Calculated properties

r²SCAN predicts that Hf$_{3}$Ru$_{2}$ (#123) has an absorption of a small sphere in water (400 to 700 nm) of 12 μm²/μm³ and an absorption of a small sphere in water (700 to 1350 nm) of 5.0 μm²/μm³.
r²SCAN predicts that neptunium diboride (#191) has an absorption of a small sphere in water (400 to 700 nm) of 14 μm²/μm³ and an absorption of a small sphere in water (700 to 1350 nm) of 4.4 μm²/μm³.
r²SCAN gives PrSn$_{3}$ (#221) an absorption of a small sphere in water (400 to 700 nm) of 11 μm²/μm³ and an absorption of a small sphere in water (700 to 1350 nm) of 2.8 μm²/μm³.
r²SCAN predicts that LaMnCuSi$_{2}$ (#119) has an absorption of a small sphere in water (400 to 700 nm) of 14 μm²/μm³ and an absorption of a small sphere in water (700 to 1350 nm) of 5.3 μm²/μm³.
r²SCAN gives CaNiIn (#12) an absorption of a small sphere in water (400 to 700 nm) of 22 μm²/μm³ and an absorption of a small sphere in water (700 to 1350 nm) of 5.6 μm²/μm³.
r²SCAN predicts that RuIr$_{4}$Ga$_{5}$ (#123) has an absorption of a small sphere in water (400 to 700 nm) of 15 μm²/μm³ and an absorption of a small sphere in water (700 to 1350 nm) of 7.0 μm²/μm³.
r²SCAN gives AgSnNb$_{2}$S$_{4}$ (#164) an absorption of a small sphere in water (400 to 700 nm) of 13 μm²/μm³ and an absorption of a small sphere in water (700 to 1350 nm) of 6.8 μm²/μm³.
r²SCAN gives BaCuInSn$_{2}$ (#44) an absorption of a small sphere in water (400 to 700 nm) of 13 μm²/μm³ and an absorption of a small sphere in water (700 to 1350 nm) of 5.0 μm²/μm³.
r²SCAN predicts that AgBi$_{2}$IrO$_{6}$ (#146) has an absorption of a small sphere in water (400 to 700 nm) of 11 μm²/μm³ and an absorption of a small sphere in water (700 to 1350 nm) of 16 μm²/μm³.
r²SCAN predicts that LaIr$_{2}$In$_{7}$ (#139) has an absorption of a small sphere in water (400 to 700 nm) of 20 μm²/μm³ and an absorption of a small sphere in water (700 to 1350 nm) of 5.6 μm²/μm³.
r²SCAN gives Ta$_{5}$W (#12) an absorption of a small sphere in water (400 to 700 nm) of 15 μm²/μm³ and an absorption of a small sphere in water (700 to 1350 nm) of 5.5 μm²/μm³.
r2SCAN+rVV10 gives La$_{5}$P$_{4}$F (#79) an absorption of a small sphere in water (400 to 700 nm) of 9.8 μm²/μm³ and an absorption of a small sphere in water (700 to 1350 nm) of 16 μm²/μm³.